triclinic Hg2Co3O8 (P-1, #2) | r2SCAN+U | electron effective mass 3.10 electron masses
monoclinic GeOSe (C2, #5) | r2SCAN+rVV10 | electron effective mass 0.54 electron masses
V4OF11 (P1) | r2SCAN+U | electron effective mass 13.00 electron masses
trigonal Cs2PbF6 (P-3m1, #164) | r2SCAN | electron effective mass 1.20 electron masses
orthorhombic ordered Ba0.25Sr0.5Ca0.25Cl2 (Pmmm, #47) | r2SCAN+rVV10 | electron effective mass 0.86 electron masses
triclinic Ba2YGaS5 (P-1, #2) | r2SCAN+rVV10 | electron effective mass 0.59 electron masses
trigonal BaFe2(PO4)2 (P3121, #152) | r2SCAN+U | electron effective mass 1.00 electron masses
monoclinic LaCuTe2 (P2/m, #10) | r2SCAN+rVV10 | electron effective mass 0.39 electron masses
tetragonal LiCuI2 (I-42d, #122) | r2SCAN+rVV10 | electron effective mass 0.29 electron masses
triclinic C18H34N4NiO14 (P-1, #2) | r2SCAN+rVV10 | electron effective mass 10.00 electron masses
monoclinic SrCa2SnBr8 (P2/m, #10) | r2SCAN+rVV10 | electron effective mass 0.98 electron masses
monoclinic Sr2LaMoO6 (P21/c, #14) | r2SCAN+U | electron effective mass 1.50 electron masses